Q: What does r²SCAN give for Pb2InSbO6 (space group R3)?
A: The ε_elec from r2SCAN is 5.39.

Task: estimate the r²SCAN result for Al2Si3O8F2 (space group P1, No. 1).
Answer: ε_elec from r2SCAN 2.36

Q: What does r²SCAN give for BaLu2O4 (space group Cmcm, No. 63)?
A: The ε_elec from r2SCAN is 4.10.

Q: What does r²SCAN give for BiAlO3 (space group Cm, No. 8)?
A: The ε_elec from r2SCAN is 5.14.

Q: What does r²SCAN give for BaSrBiSbO6 (space group F-43m, No. 216)?
A: The ε_elec from r2SCAN is 4.71.

Q: What does r²SCAN give for Bi2Si2O7 (space group P-1, No. 2)?
A: The ε_elec from r2SCAN is 3.92.

Q: What does r²SCAN give for NaLu2TaO4F4 (space group I-4, No. 82)?
A: The ε_elec from r2SCAN is 3.09.

Task: estimate the r²SCAN result for perovskite strontium hafnium sulfide.
Answer: ε_elec from r2SCAN 7.35